First-principles data

Nb6CoGa3 (Amm2)
functional: r²SCAN
cell volume per atom: 16.5 Å³ per atom

RbSr3Cu11CoO16 (C2/m, monoclinic)
functional: HSE06
cell volume per atom: 14.0 Å³ per atom

Ti7Al4Bi2 (P21/m)
functional: r²SCAN
cell volume per atom: 19.0 Å³ per atom

Cs2NaAs (Cmcm, orthorhombic)
functional: r²SCAN+rVV10
cell volume per atom: 40.9 Å³ per atom

Mg2Zr5Ta2N10 (R-3m, rhombohedral)
functional: r²SCAN
cell volume per atom: 11.9 Å³ per atom

zinc blende beryllium telluride
functional: r²SCAN
cell volume per atom: 22.8 Å³ per atom

CuTi3N2 (P6_3/mmc, hexagonal)
functional: r²SCAN
cell volume per atom: 11.4 Å³ per atom

K3TeF (Pm-3m, cubic)
functional: r²SCAN
cell volume per atom: 29.0 Å³ per atom

Ni4Zn2AlGe (I4/mmm, tetragonal)
functional: r²SCAN
cell volume per atom: 11.7 Å³ per atom

Cr2Si9C9P4 (P3m1, trigonal)
functional: HSE06
cell volume per atom: 11.3 Å³ per atom

BiSbTe3 (P3m1, trigonal)
functional: r²SCAN+rVV10
cell volume per atom: 34.5 Å³ per atom

Pt4Bi3Sb5 (P-1, triclinic)
functional: r²SCAN
cell volume per atom: 24.4 Å³ per atom

Ge11Si6 (I-4, tetragonal)
functional: HSE06
cell volume per atom: 21.8 Å³ per atom

Be3Ga4Si3B2N12 (Pc, monoclinic)
functional: HSE06
cell volume per atom: 8.7 Å³ per atom

NiRu3 (P63/mmc)
functional: r²SCAN
cell volume per atom: 12.8 Å³ per atom

La16Ni7VO24F16 (P-1, triclinic)
functional: r²SCAN+U
cell volume per atom: 13.6 Å³ per atom

Ti13W2O32 (Fmmm)
functional: r²SCAN+rVV10
cell volume per atom: 10.6 Å³ per atom

SrPb2S3 (C2/m)
functional: r²SCAN+rVV10
cell volume per atom: 26.7 Å³ per atom

Mn4GeP (Pnma)
functional: r²SCAN
cell volume per atom: 13.9 Å³ per atom

Ga19SbAs20 (I-4, tetragonal)
functional: r²SCANh
cell volume per atom: 23.1 Å³ per atom

TaNi5Be2 (Cmmm, orthorhombic)
functional: r²SCAN
cell volume per atom: 10.8 Å³ per atom

Bi26MnThAsSe18S2 (P1, triclinic)
functional: r²SCAN+rVV10
cell volume per atom: 30.4 Å³ per atom

La3Bi5O8I4Cl4 (P4mm)
functional: r²SCAN+rVV10
cell volume per atom: 21.9 Å³ per atom

TlVO3 (thallium metavanadate) (P-1, triclinic)
functional: r²SCAN
cell volume per atom: 17.4 Å³ per atom